Calculations on As₂MnRu in Pmc2₁ with DFT (r2SCAN) yield a density of 8.14 g/cm³, an energy above competing phases of 82 meV/atom, a cohesive energy of 4.16 eV/atom and a states at Fermi level of 0.43 per eV per atom.

With r2SCAN+rVV10, we obtain for LaAuTl2 in I4/mmm a density of 11.86 g/cm³, an energy above competing phases of 2 meV/atom, a cohesive energy of 3.74 eV/atom and a states at Fermi level of 0.53 per eV per atom.

Calculations on BeCa₂N₂ in I4/mmm with DFT (r2SCAN) yield a density of 2.70 g/cm³, an energy above competing phases of -38 meV/atom and a cohesive energy of 4.66 eV/atom.

Calculations on SrMg9Pt2 in I41/amd with DFT (r2SCAN) yield a density of 4.41 g/cm³, an energy above competing phases of 39 meV/atom, a cohesive energy of 2.78 eV/atom and a states at Fermi level of 0.60 per eV per atom.

Calculations on AlGeSe₃ in P3̄1m with r2SCAN+rVV10 yield a density of 4.75 g/cm³, an energy above competing phases of 10 meV/atom and a cohesive energy of 3.80 eV/atom.

With DFT (r2SCAN), we obtain for BCaGaO₄ in Ccc2 a density of 3.26 g/cm³, an energy above competing phases of 10 meV/atom and a cohesive energy of 5.92 eV/atom.

Calculations on Hf₇O₁₅Sr in P1̄ with DFT (r2SCAN) yield a density of 9.47 g/cm³, an energy above competing phases of 73 meV/atom and a cohesive energy of 7.56 eV/atom.

Calculations on FeLaSi₂ in Cmcm with DFT (r2SCAN) yield a density of 5.60 g/cm³, an energy above competing phases of 3 meV/atom, a cohesive energy of 5.06 eV/atom and a states at Fermi level of 0.39 per eV per atom.

Calculations on Ba3O in Cmme with DFT (r2SCAN) yield a density of 3.20 g/cm³, an energy above competing phases of 19 meV/atom, a cohesive energy of 3.61 eV/atom and a states at Fermi level of 0.82 per eV per atom.

With DFT (r2SCAN), we obtain for MgZn2-type CdCu₂ a density of 9.28 g/cm³, an energy above competing phases of 10 meV/atom, a cohesive energy of 2.95 eV/atom and a states at Fermi level of 0.33 per eV per atom.

Calculations on Ta3W2 in I4/mmm with DFT-PBEsol yield a density of 18.07 g/cm³, an energy above competing phases of 2 meV/atom and a states at Fermi level of 0.87 per eV per atom.

With DFT (r2SCAN), we obtain for ScGa3S6 in R-3 a density of 3.81 g/cm³ and a cohesive energy of 4.05 eV/atom.

Calculations on SbO(PO4) in C2/c with DFT-PBEsol yield a density of 4.40 g/cm³ and an energy above competing phases of -82 meV/atom.

Calculations on GaN₄PZn₂ in Pmn2₁ with r2SCAN+rVV10 yield a density of 5.66 g/cm³, an energy above competing phases of 24 meV/atom and a cohesive energy of 4.28 eV/atom.

Calculations on La31Sc in Pm-3m with DFT (r2SCAN) yield a density of 5.98 g/cm³, a cohesive energy of 3.93 eV/atom and a states at Fermi level of 1.28 per eV per atom.

Calculations on B4PF9 in Pnma with DFT (r2SCAN) yield a density of 1.94 g/cm³, an energy above competing phases of 249 meV/atom and a cohesive energy of 4.96 eV/atom.

With DFT (r2SCAN), we obtain for Lu₂CH₂ in P3̄m1 a density of 9.69 g/cm³, an energy above competing phases of -42 meV/atom, a cohesive energy of 4.91 eV/atom and a states at Fermi level of 0.08 per eV per atom.

Calculations on KNbS₂ in P6₃/mmc with DFT (r2SCAN) yield a density of 4.04 g/cm³, an energy above competing phases of -6 meV/atom and a cohesive energy of 4.68 eV/atom.

Calculations on K₂O₈RbScV₂ in P3̄m1 with DFT (r2SCAN) yield a density of 3.35 g/cm³, an energy above competing phases of -13 meV/atom and a cohesive energy of 5.55 eV/atom.

Calculations on Ba₃MgO in Pm3̄m with DFT (r2SCAN) yield a density of 4.28 g/cm³, a cohesive energy of 3.26 eV/atom and a states at Fermi level of 0.44 per eV per atom.

With r2SCAN+rVV10, we obtain for Cu2MnSiTe4 in I-42m a density of 5.57 g/cm³, an energy above competing phases of 23 meV/atom and a cohesive energy of 3.52 eV/atom.

With DFT (r2SCAN), we obtain for Ir₃La₂Sn₅ in Ibam a density of 10.53 g/cm³, an energy above competing phases of 15 meV/atom, a cohesive energy of 5.23 eV/atom and a states at Fermi level of 0.45 per eV per atom.

With r2SCAN+U, we obtain for Fe2Ge3O8 in P43212 a density of 5.30 g/cm³ and an energy above competing phases of 35 meV/atom.

With DFT (r2SCAN), we obtain for GeO₆Ti₂ in P4₂/mnm a density of 4.85 g/cm³, an energy above competing phases of 34 meV/atom and a cohesive energy of 6.16 eV/atom.